crystal; symmetry; theory; volume [Å³/atom]
K₂AgCeBr₆; P2₁/c; r²SCAN+U; 34
USn₂Se₄; Pbam; r²SCAN+rVV10; 31